Crystal	Space group	System	Theory	Remark	Result
solid Mg2(iPr-amd)4	-	molecular solid crystallizing in C2/c, primitive cell containing 2 formula units	rev-vdW-DF2	-	D_calc 1.088 g/cm^3; length of the crystallographic unique axis 9.654 angstrom
ruthenium aluminide	Pm3̄m, No. 221	random substitution of aluminum by sulfur, 12% of Al sites, equivalent to 6.1 per 100 total lattice sites	GGA-PBEsol	-	D_calc 8.15 g/cm^3; (V − V_perfect)/V_perfect at equal number of lattice sites (uncertainty ≥ 0.5 pp) -0.6 %
wurtzite Al₀.₈₃Sc₀.₁₇N doped with 8.33% Ga on the cation sites	-	zero external stress, random alloy modelled by one Al₃₆Sc₈Ga₄N₄₈ SQS	r2SCAN+rVV10	-	density (ρ) 3.580 g/cm^3; effective polar phonon frequency perpendicular to c 632 1/cm; effective polar optical phonon frequency parallel to the c axis 549 1/cm
monoclinic (P21/c) ZrO2 with Ba on 3.12% of the cation sites and compensating vacancies on 1.56% of the O sites	-	clamped to the polar phase's (001) plane at +1% biaxial strain, in its own lowest orientation, one quasi-random Zr31BaO63 cell	r2SCAN+rVV10	-	density (ρ) 5.818 g/cm^3; effective frequency of the polar lattice vibrations 330 1/cm
solid C20H40Cl2N4Si2 (SMILES CC(C)(C)N1C=CN(C(C)(C)C)[Si]1(Cl)[Si]1(Cl)N(C(C)(C)C)C=CN1C(C)(C)C)	-	molecular solid crystallizing in P21/c, primitive cell containing 4 formula units	rev-vdW-DF2	-	D_calc 1.224 g/cm^3; length of the crystallographic unique axis 9.830 angstrom
tantalum mononitride	Fm3̄m, No. 225	random substitution of tantalum by aluminum, 6% of Ta sites, equivalent to 2.9 per 100 total lattice sites	GGA-PBEsol	the perfect host distorts too	D_calc 14.9 g/cm^3; (V − V_perfect)/V_perfect at equal number of lattice sites (uncertainty ≥ 0.5 pp) -0.9 %
solid Mo(C5H8N2)2(C5H7N2)2(NtBu)2 (C5H8N2 has SMILES Cc1cc(C)[nH]n1, C5H7N2 has SMILES Cc1cc(C)[n-]n1)	-	molecular crystal, space group Pc, 2 formula units per primitive cell	rev-vdW-DF2	-	D_calc 1.326 g/cm^3; length of the crystallographic unique axis 9.636 angstrom
w-GaN	-	(0001) film, biaxial in-plane strain of -2%	r2SCAN+rVV10	-	density (ρ) 6.341 g/cm^3; effective polar phonon frequency perpendicular to c 585 1/cm; effective polar optical phonon frequency parallel to the c axis 557 1/cm
PtSi	Pnma	randomly placed Si atoms on Pt sites, 3.0 per 100 lattice sites, or 6% of the Pt sites	GGA-PBEsol	the perfect host distorts too; many defects may have changed form on relaxing	D_calc 11.8 g/cm^3; (V − V_perfect)/V_perfect at equal number of lattice sites (uncertainty ≥ 0.5 pp) 0.6 %
Ca-doped m-HfO₂ (P21/c), 3.12 cat% Ca, with 1.56% compensating O vacancies	-	on a (111) polar-phase template at +2% epitaxial strain, in its own energetically favored orientation, one Hf₃₁CaO₆₃ quasirandom configuration	r2SCAN+rVV10	-	density (ρ) 10.245 g/cm^3; effective frequency of the polar lattice vibrations 338 1/cm
tetragonal (P42/nmc) HfO2 with Ce on 12.5% of the cation sites, with the dopants filling adjacent cation planes in turn, normal to the polar phase's c axis	-	stress-free, Hf28Ce4O64 cell	r2SCAN+rVV10	the tetragonal cell is distorted, and is tetragonal only on average	density (ρ) 10.061 g/cm^3; effective frequency of the polar lattice vibrations 257 1/cm
wurtzite AlN with Ca on 8.33% of the cation sites and Ti on 8.33% of the cation sites	-	(0001) film at +1% biaxial strain, one quasi-random Al40Ca4Ti4N48 cell	r2SCAN+rVV10	-	density (ρ) 3.272 g/cm^3; effective polar phonon frequency perpendicular to c 610 1/cm; effective polar optical phonon frequency parallel to the c axis 536 1/cm
Rh	Fm-3m	randomly placed interstitial H atoms, 12.0 per 100 lattice sites	GGA-PBEsol	-	D_calc 12.4 g/cm^3; (V − V_perfect)/V_perfect at equal number of lattice sites (uncertainty ≥ 0.5 pp) 2.2 %
Sc-doped m-HfO₂ (P21/c), 6.25 cat% Sc, with 1.56% compensating O vacancies	-	on a (111) polar-phase template at +1% epitaxial strain, in its own energetically favored orientation, one Hf₃₀Sc₂O₆₃ quasirandom configuration	r2SCAN+rVV10	-	density (ρ) 10.231 g/cm^3; effective frequency of the polar lattice vibrations 344 1/cm
structurally amorphous Ru₃₅Si₆₅	-	prepared by the melt-quenching technique	GGA-PBEsol	a learned potential made the glass	mass density (ρm) 6.32 g/cm^3
IrAl	Pm3̄m, No. 221	randomly distributed Ir vacancies, 12% of Ir sites, equivalent to 6.1 per 100 total lattice sites	GGA-PBEsol	-	D_calc 12.4 g/cm^3; (V − V_perfect)/V_perfect at equal number of lattice sites (uncertainty ≥ 0.5 pp) -1.8 %
nickel disilicide	Fm3̄m, No. 225	randomly distributed Si vacancies, 4% of Si sites, equivalent to 2.9 per 100 total lattice sites	GGA-PBEsol	-	D_calc 4.85 g/cm^3; (V − V_perfect)/V_perfect at equal number of lattice sites (uncertainty ≥ 0.5 pp) -1.7 %
wurtzite-type Al₀.₇₅Sc₀.₂₅N with zinc substituted on 2.08% and zirconium on 2.08% of the cation sites	-	zero external stress, random alloy modelled by one Al₃₄Sc₁₂ZrZnN₄₈ SQS	r2SCAN+rVV10	-	density (ρ) 3.485 g/cm^3; effective polar phonon frequency perpendicular to c 616 1/cm; effective polar optical phonon frequency parallel to the c axis 508 1/cm
tetragonal P42/nmc ZrO₂ with Mg substituting 3.12% of the cation sites and charge-compensating vacancies on 1.56% of the O sites	-	on a (111) polar-phase template at -2% epitaxial strain, in its own energetically favored orientation, one Zr₃₁MgO₆₃ quasirandom configuration	r2SCAN+rVV10	-	density (ρ) 6.020 g/cm^3; effective frequency of the polar lattice vibrations 210 1/cm
monoclinic (P21/c) HfO2 with Ba on 3.12% of the cation sites and compensating vacancies on 1.56% of the O sites	-	clamped to the polar phase's (111) plane at +3% biaxial strain, in its own lowest orientation, one quasi-random Hf31BaO63 cell	r2SCAN+rVV10	-	density (ρ) 10.222 g/cm^3; effective frequency of the polar lattice vibrations 329 1/cm
Pr-doped m-HfO₂ (P21/c), 12.5 cat% Pr, with 3.12% compensating O vacancies	-	zero external stress, random alloy modelled by one Hf₂₈Pr₄O₆₂ SQS	r2SCAN+rVV10	-	density (ρ) 9.585 g/cm^3; effective frequency of the polar lattice vibrations 325 1/cm
wurtzite GaN doped with 25% Gd on the cation sites	-	zero external stress, random alloy modelled by one Ga₃₆Gd₁₂N₄₈ SQS	r2SCAN+rVV10	-	density (ρ) 6.814 g/cm^3; effective polar phonon frequency perpendicular to c 490 1/cm; effective polar optical phonon frequency parallel to the c axis 428 1/cm
Gd-doped m-Hf₀.₅Zr₀.₅O₂ (P21/c), 12.5 cat% Gd, with 3.12% compensating O vacancies	-	zero external stress, random alloy modelled by one Hf₁₄Zr₁₄Gd₄O₆₂ SQS	r2SCAN+rVV10	-	density (ρ) 7.894 g/cm^3; effective frequency of the polar lattice vibrations 334 1/cm
tantalum metal	Im3̄m, No. 229	random distribution of interstitial nitrogen, concentration of 12.0 per 100 host sites	GGA-PBEsol	-	D_calc 16.5 g/cm^3; (V − V_perfect)/V_perfect at equal number of lattice sites (uncertainty ≥ 0.5 pp) 4.7 %
tetragonal (P42/nmc) Hf0.5Zr0.5O2 with Sr on 6.25% of the cation sites and compensating vacancies on 3.12% of the O sites	-	clamped to the polar phase's (001) plane at -2% biaxial strain, in its own lowest orientation, one quasi-random Hf15Zr15Sr2O62 cell	r2SCAN+rVV10	the tetragonal cell is distorted, and is tetragonal only on average	density (ρ) 8.117 g/cm^3; effective frequency of the polar lattice vibrations 261 1/cm
PdAl	P2₁3, No. 198	random substitution of palladium by aluminum, 12% of Pd sites, equivalent to 6.2 per 100 total lattice sites	GGA-PBEsol	-	D_calc 7.06 g/cm^3; (V − V_perfect)/V_perfect at equal number of lattice sites (uncertainty ≥ 0.5 pp) 1.9 %
titanium disilicide	Fddd, No. 70	random substitution of titanium by silicon, 19% of Ti sites, equivalent to 6.2 per 100 total lattice sites	GGA-PBEsol	many defects may have changed form on relaxing	D_calc 3.98 g/cm^3; (V − V_perfect)/V_perfect at equal number of lattice sites (uncertainty ≥ 0.5 pp) 1.4 %
wurtzite GaN doped with 41.7% Gd on the cation sites	-	zero external stress, random alloy modelled by one Ga₂₈Gd₂₀N₄₈ SQS	r2SCAN+rVV10	-	density (ρ) 7.107 g/cm^3; effective polar phonon frequency perpendicular to c 447 1/cm; effective polar optical phonon frequency parallel to the c axis 394 1/cm
polar orthorhombic (Pca21) HfO2 with Gd on 6.25% of the cation sites and compensating vacancies on 1.56% of the O sites	-	(001) film at -1% biaxial strain, one quasi-random Hf30Gd2O63 cell	r2SCAN+rVV10	-	density (ρ) 10.464 g/cm^3; effective frequency of the polar lattice vibrations 312 1/cm
tetragonal P42/nmc ZrO₂ with Sc and Nb substituting 3.12% and 3.12% of the cations, respectively	-	zero external stress, random alloy modelled by one Zr₃₀ScNbO₆₄ SQS	r2SCAN+rVV10	-	density (ρ) 6.037 g/cm^3; effective frequency of the polar lattice vibrations 206 1/cm
tetragonal (P42/nmc) HfO2 with Sc on 9.38% of the cation sites and P on 9.38% of the cation sites	-	stress-free, one quasi-random Hf26Sc3P3O64 cell	r2SCAN+rVV10	the tetragonal cell is distorted, and is tetragonal only on average	density (ρ) 9.290 g/cm^3
wurtzite ZnO doped with 25% Be on the cation sites	-	(0001) film, in-plane biaxial strain +3%, a single quasi-random Zn₃₆Be₁₂O₄₈ configuration	r2SCAN+rVV10	-	density (ρ) 5.276 g/cm^3; effective polar phonon frequency perpendicular to c 412 1/cm; effective polar optical phonon frequency parallel to the c axis 394 1/cm